Calculations on Ru on Si's site in 4H-SiC (P63mc) (4H polytype, charge -1, spin 1/2, on the hexagonal site of Si, about Cs symmetry, nucleus: Si with 4 C at 1.87 to 1.90 Å, 3.09 Å from the atom with the most spin, mean of 2 alike) with r²SCAN on HSE06 geometries (remark: the isotropic part lacks core polarization) yield an isotropic ²⁹Si hyperfine coupling a of -10.8 MHz and an axial ²⁹Si hyperfine coupling b (A∥ = a + 2b) of -0.74 MHz.
With r²SCAN on HSE06 geometries, we obtain for the Li-Au pair (Li$_\text{i}$–Au$_\text{Si}$) in diamond cubic Si (charge 0, spin 1, about C3v symmetry, nucleus: Si with 4 Si at 2.33 to 2.36 Å, 3.8 Å from the atom with the most spin, mean of 3 alike) (remark: the ground state is unsure; the isotropic part lacks core polarization) an isotropic ²⁹Si hyperfine coupling a of -9.49 MHz and an axial ²⁹Si hyperfine coupling b (A∥ = a + 2b) of -1.82 MHz.
Calculations on the Ti-Mg pair (Ti$_\text{Si}$–Mg$_\text{Si}$) in beta-Si$_3$N$_4$ (charge -1, spin 1/2, about C1 symmetry, nucleus: Si with 4 N at 1.72 to 1.74 Å, 1.74 Å from the atom with the most spin, the higher in isotropic coupling's size of 2 such) with PBEsol on HSE06 geometries (remark: the isotropic part lacks core polarization) yield an isotropic ²⁹Si hyperfine coupling a of 20.2 MHz and an axial ²⁹Si hyperfine coupling b (A∥ = a + 2b) of 0.34 MHz.